First-principles data

[harmonic transition-state theory on RPBE//rev-vdW-DF2] elementary step SiHOC(CH₃)(CHC(CH₃)(O))* → acac* + SiH* over the Co/Si-terminated CoSi₂(110) slab, acac: acetylacetonate (remark: the surface itself rearranges; only an estimate, as no saddle converged): log10 k_fwd (s⁻¹) at 200 °C = 9.1, log10 k_fwd (s⁻¹) at 300 °C = 9.7, log10 k_fwd (s⁻¹) at 400 °C = 10.2, log10 k_b (s⁻¹ per site, unit coverages) at 300 °C = 4.5
[r²SCAN-D4//ωB97X-D3(BJ) (ωB97X-V for some structures)] reactant-complex minimum on the gas-phase potential energy surface for the oxidative addition Ru(CO)₃ + SiHCl₃ → RuH(SiCl₃)(CO)₃, multiplicity: singlet (remark: not checked against measurements): H_rel (298 K, separated reactants as zero) = -75.4 kJ/mol
[r²SCAN+rVV10] antimonselite (Sb₂Se₃), substitutional Be on the Sb site, 4c Wyckoff site, 6 Se neighbors, mean distance 2.95 Å: nearest-neighbour distance d_NN of Be (neighbour: Se), charge +1 = 2.21 Å, displacement of Be from the lattice site in charge state +1 = 0.84 Å, nearest-neighbour distance d_NN of Be (neighbour: Se), charge -1 = 2.14 Å, displacement of Be from the lattice site in charge state -1 = 1.21 Å
[r²SCAN+rVV10//rev-vdW-DF2] SiH(CH₃)₃* → SiH(CH₃)₂* + CH₃* over Ru(0001) precovered with acetylacetonate at 2.5 nm⁻², 1.59 nm² cell, acac: acetylacetonate (remark: the same calculation in rev-vdW-DF2 missed its lab check on clean surfaces' barriers; the saddle has no imaginary mode on a rigid slab; any barrier to entering the layer is left out; DFT didn't follow the whole path; an earlier saddle may be higher): apparent activation energy relative to the gas-phase reactant = 0.04 eV
[r2SCAN] hydroxylated monoclinic HfO₂(-111) surface (terminal OH 2.3 nm⁻², bridging OH 2.3 nm⁻²) after adding HCl at 0.8 nm⁻², recoil ejection of HfCl from the surface, HfCl with 6 Hf-O bonds to the surface given a translational kick straight out along the normal, its Hf starting 2.41 Å under the highest atom, in a 1.31 nm² cell at 0 K: mean length of its Hf–O bonds with the surface prior to the kick = 2.16 Å, d(Hf-Cl) within the group, prior to the kick = 2.49 Å, sum of Bader charges over the group's atoms prior to recoil = 1.93 e, net Bader charge of the kicked hafnium atom prior to recoil = 2.64 e, avg. Bader charge (bonded O neighbors, pre-kick) = -1.31 e
[r2SCAN] amorphous In-Ga oxide (In:Ga = 1:1), O atom (bonded to 5 In; 3.00 Å from the defect) at an O vacancy (charge +2; the missing O was bonded to 4 In; nearest metals In at 2.1 Å, In at 2.2 Å, In at 2.2 Å, In at 2.2 Å and Ga at 3.4 Å) (remark: not checked against measurements; a learned potential made the glass; without the cell's charged background, about 0.2 eV higher per unit of positive charge; with the core hole its sign may differ): initial-state chemical shift of the O 1s binding energy from its mean in the defect-free film = 0.26 eV, O 1s BE shift (initial state only, same atom, defective minus pristine) = 0.06 eV
[r²SCAN-D4//ωB97X-D3(BJ)] gas-phase ion-pair formation e⁻ + V(O)Et3 → V(O)Et2⁻ (rearranged) + C2H5⁺ + e⁻ (remark: not checked against measurements): 0 K thermochemical limit for the reaction = 9.47 eV
[r2SCAN] cubic diamond (C), As–Be complex (As_C–Be_C), most stable geometry for each charge state: lowest principal value of the elastic dipole tensor for q = +1, E_F = E_VBM (positive = expansive) = 7.2 eV, intermediate principal double-force moment of the defect (elastic dipole, positive = expansive), charge +1, Fermi level at the top of the valence band = 44.1 eV, maximum eigenvalue of the elastic dipole tensor P_ij for q = +1 and E_F = E_VBM (positive = expansive) = 44.1 eV